DFT results

## O-precovered Ru(0001) (0.25 ML, hcp sites, 2×2), C atom (bonded to 3 H and Si; C-Si 1.86 Å; one of 2 alike) of intact adsorbed SiMe3(NMe2), coverage 0.99 per nm²
RPBE ΔSCF on r2SCAN+rVV10 geometries results
remark: not checked against measurements; the hole is probably overscreened in this small cell
C 1s core-level shift vs. C bound to 3 H and Si in gas-phase DMATMS after adding the work function of the adsorbate-free surface: -0.16 eV

## the gas-phase reaction TeH(OH) → TeH + OH
PBE0-D3(BJ) results
remark: not checked against measurements; spin-orbit coupling is treated only roughly
BDE at 298 K: 243.0 kJ mol⁻¹
ΔS_rxn at 298 K and 1 bar: 124 J/(mol K)

## wurtzite AlN doped with 8.33% B on the cation sites, stress-free, one quasi-random Al44B4N48 cell, uniform polarization reversal through the layered hexagonal structure
r2SCAN+rVV10 results
remark: this method missed its lab check; real films switch at far lower fields
intrinsic E_c from the steepest slope of the path (forward): 33.1 MV/cm
theoretical intrinsic coercivity from the steepest slope of the polarization-reversal path, backward: 33.0 MV/cm

## MgO, P on the Mg site (P_Mg), charge +1, no free-carrier scattering, 1e20 defects/cm³
r2SCAN + T-matrix and Boltzmann transport results
remark: this method missed its lab check on dopants that give free carriers; the defect's scattering is probably a little low
phonon heat conductivity at a temperature of 200 K: 59.3 W/m·K
phonon heat conductivity at a temperature of 400 K: 30.4 W/m·K
phonon heat conductivity at a temperature of 600 K: 20.4 W/m·K